## hexagonal NdCuSi [P-6m2, No. 187]
DFT (r2SCAN) results
remark: 4f moments left out
magnetization M: 0.10 μ_B/atom

## cubic SiO2 [I-43m, No. 217]
DFT (r2SCAN) results
calculated band gap Eg: 6.53 eV
experimental value: SiO2 (quartz, P3121): band gap 9.0 eV (approximate)

## BaHgTe [P4/nmm]
DFT-PBE results
atomic volume: 39.0 Å³ per atom

## Li2Ti2O5 [P2/m]
DFT (r2SCAN) results
atomic volume: 9.8 Å³ per atom

## orthorhombic LaBiO2Te [Pnma, No. 62]
r²SCAN+rVV10 results
formation energy: -2.18 eV per atom

## rhombohedral Sr3LaP3 [R3c, No. 161]
hybrid DFT (HSE06) results
calculated minimum direct band gap: 1.92 eV

## orthorhombic LaCo3B2 [Cmcm, No. 63]
DFT (r2SCAN) results
formation energy: -0.28 eV per atom

## orthorhombic SrLaCuCoO5 [Pmm2, No. 25]
DFT (r2SCAN) results
density: 6.29 g/cm3
energy of cohesion: 5.42 eV per atom

## cubic CsAgF3 [Pm-3m, No. 221]
DFT (r2SCAN) results
density: 5.73 g/cm3
E_hull (compound itself excluded from the hull): 9 meV atom⁻¹
energy of cohesion: 3.31 eV per atom
total DOS at the Fermi energy: 0.29 per eV per atom

## cubic Cs2RbScBr6 [Fm-3m, No. 225]
DFT (r2SCAN) results
density: 3.61 g/cm3
E_hull (compound itself excluded from the hull): 22 meV atom⁻¹
energy of cohesion: 3.44 eV per atom

## monoclinic Li2AlRhO4 [C2/m, No. 12]
hybrid DFT (HSE06) results
calculated minimum direct band gap: 3.76 eV

## orthorhombic KMnCl3 [Pnma, No. 62], double counting: following, kelvin: 600
PBEsol+DMFT at 600 K results
magnetic-ion contribution to the states at the poorer edge of the DMFT gap (0 if there is no gap or a wide band sets it): 46 %
mean persistent Mn moment (DMFT): 4.9 μB

## orthorhombic RbPtIn3Pb [Pmm2, No. 25]
hybrid DFT (HSE06) results
formation energy: -0.22 eV per atom

## tetragonal Rb2KCdF5 [P4/mmm, No. 123]
hybrid DFT (HSE06) results
calculated minimum direct band gap: 6.58 eV

## monoclinic RbAuSe3 [C2/c, No. 15]
r²SCAN+rVV10 results
formation energy: -0.46 eV per atom

## Rb3Hg4F12 [Im-3m]
DFT (r2SCAN) results
modulus of rigidity (G): 18 GPa
modulus of elasticity: 48 GPa